Q: What does PBEsol give for orthorhombic Sc3RhNi2SiGe2 (Amm2)?
A: The ΔH_f is -0.94 eV/atom.

Task: estimate the MACE-MPA-0 (machine-learned potential) result for trigonal Ti2V4W3 (P-3m1).
Answer: ΔH_f -0.02 eV/atom

Q: What does PBEsol give for monoclinic Ba6PtAs2 (C2/m)?
A: The ΔH_f is -0.76 eV/atom.

Q: What does rVV10 give for Hf2Zr3Se10 (C2/m)?
A: The ΔH_f is -1.30 eV/atom.

Task: estimate the SevenNet-l3i5 (machine-learned potential) result for tetragonal Ru2NiCu (P4/mmm).
Answer: ΔH_f 0.24 eV/atom

Q: What does PET-OMat-S (machine-learned potential) give for hexagonal Sr3Ca2Al5Sn (P-6m2)?
A: The ΔH_f is -0.35 eV/atom.

Q: What does vdW-DF give for tetragonal Zr2Pt2AlBi (I-42d) (remark: doubtful: it includes the strain energy of another functional's geometry)?
A: The ΔH_f is -0.86 eV/atom.

Task: estimate the HSE06 result for tetragonal SrCa2Al (P4/mmm) (remark: doubtful: it includes the strain energy of another functional's geometry).
Answer: ΔH_f -0.07 eV/atom

Task: estimate the r2SCAN result for LaYO2 (R-3m).
Answer: ΔH_f -3.08 eV/atom

Q: What does rVV10 give for an atomically thin sheet of monoclinic LuSbI6 (C2) (number of layers: 1)?
A: The ΔH_f is -1.12 eV/atom.

Task: estimate the PBEsol+D3(BJ) result for triclinic Cu4SiGeS6 (P1) (remark: doubtful: it includes the strain energy of another functional's geometry).
Answer: ΔH_f -0.46 eV/atom

Q: What does PBEsol give for CaPbSn2TeS3 (C2/m)?
A: The ΔH_f is -0.74 eV/atom.

Q: What does r2SCAN give for tetragonal Fe4Pt3Ni (P4/mmm)?
A: The ΔH_f is -0.26 eV/atom.

Task: estimate the PBEsol result for orthorhombic ordered Sn0.6Si0.2Ge0.2 (Imm2).
Answer: ΔH_f 0.08 eV/atom

Task: estimate the LDA result for NiTi (Pnma) (remark: doubtful: it includes the strain energy of another functional's geometry).
Answer: ΔH_f -0.42 eV/atom
In the lab, NiTi (phase not stated) shows a formation enthalpy of -66.53 kJ/mol (298 K).

Q: What does MACE-MPA-0 (machine-learned potential) give for Ni3Te2Se4 (C2/m)?
A: The ΔH_f is -0.25 eV/atom.

Task: estimate the HSE06 result for LaYPS (R3m) (remark: doubtful: it includes the strain energy of another functional's geometry).
Answer: ΔH_f -2.12 eV/atom

Q: What does PBEsol give for tetragonal In2GaAsSb2 (I-4m2)?
A: The ΔH_f is -0.11 eV/atom.

Task: estimate the HSE06 result for monoclinic CsMgTlTe2 (C2/m).
Answer: ΔH_f -0.91 eV/atom

Task: estimate the MS1 result for tetragonal HfZr3Ti2Ni2 (I4mm) (remark: doubtful: it includes the strain energy of another functional's geometry).
Answer: ΔH_f -0.17 eV/atom

Q: What does r2SCAN+SOC give for cubic VMo3 (Fm-3m)?
A: The ΔH_f is -0.11 eV/atom.

Task: estimate the SevenNet-l3i5 (machine-learned potential) result for triclinic Pd8Ni3Pt (P1).
Answer: ΔH_f 0.04 eV/atom

Task: estimate the HSE06 result for tetragonal La2Zn2In (P4/mbm) (remark: doubtful: it includes the strain energy of another functional's geometry).
Answer: ΔH_f -0.46 eV/atom

Q: What does r2SCAN+D3(BJ) give for orthorhombic GaAlS3 (Cmc21)?
A: The ΔH_f is -1.11 eV/atom.